Simulation summary

Calculations on the TiNbMo5(100) surface (space group Fmm2, no. 42) (7.9 Å film) with PET-OMAD-S (machine-learned potential) yield an E_surf of 3.1 J/m^2.
With PBEsol, we obtain for Sr6RhGa2 (space group P31m, no. 157) a DOS within ~0.4 eV of E_F of 0.761 states/eV per atom.
Calculations on the point defect Sr_Y in YScIn2N4 (space group P2_1/m, no. 11) (1 in 4) with r2SCAN+SOC (remark: doubtful: it includes the strain energy of another functional's geometry) yield an energy of substitution of 3.8 eV.
Calculations on the point defect S_P (next to 1 B) in Ga2B3P5 (space group Imm2, no. 44) (1 in 15) with SevenNet-l3i5 (machine-learned potential) yield an energy of substitution of -0.4 eV.
With r2SCAN, we obtain for the CuAl5(101) surface (space group P4/mmm, no. 123) (5.4 Å film) a mean nearest-neighbour distance of 2.624 Å, a film thickness (nucleus to nucleus) of 4.509 Å and a minimum interatomic distance of 2.516 Å.
Calculations on the InGa3PAs3(11-20) surface (space group R3m, no. 160) (8.1 Å film) with AM05 yield an IP of 5.0 eV.
Calculations on Mn5Al (space group Cmmm, no. 65) with PBEsol yield a polycrystalline longitudinal elastic wave velocity v_l of 6.739 km s⁻¹, a polycrystalline shear wave velocity of 3.604 km s⁻¹ and a Debye characteristic temperature from elastic data of 537.9 K.
With r2SCAN, we obtain for Li3AgGa2Al3 (space group P-62m) a lattice parameter a of 7.474 Å, a length of lattice vector c of 2.975 Å, a ρ of 4.028 g cm⁻³, a mean nearest-neighbour distance of 2.670 Å and an average distance d_avg from Ag to the 11 nearest atoms of 2.769 Å.
With r2SCAN+D4, we obtain for Mg2Ga2Al3 (space group C2/m) a DOS within ~0.2 eV of E_F of 0.264 states/eV per atom.
Calculations on SnGe3 (space group Cmcm, no. 63) with optB88-vdW yield a DOS within ~0.2 eV of E_F of 0.056 states/eV per atom.
Calculations on Sn5CdTe3Se3 (space group P1, no. 1) with r2SCAN (remark: doubtful) yield an electron effective mass m* of 0.25 m0.
With PBEsol, we obtain for the Fe5Pt4Pd(110) surface (space group P2/m, no. 10) (9.2 Å film) an E_surf of 2.5 J/m^2.
With r2SCAN, we obtain for the (111) surface of Sc6In2O (space group Fm-3m) (15.4 Å film) a mean nearest-neighbour distance of 2.430 Å, a film thickness (nucleus to nucleus) of 13.03 Å and a minimum interatomic distance of 2.210 Å.
Calculations on La substituting for Zr in ZrGe2O6 (space group C2/c) (1 in 4) with PET-OMat-S (machine-learned potential) yield an energy of substitution of 2.2 eV.
Calculations on the MoAlN2(11-20) surface (space group P3m1, no. 156) (9.0 Å film) with MVS yield a DOS within ~0.2 eV of E_F of 0.296 states/eV per atom.
Calculations on Na3TaS4 (space group I-42m, no. 121) with HSE06 yield a computed largest gap near E_F of 3.812 eV and a computed energy of the lowest unoccupied state relative to the highest occupied state of 3.812 eV.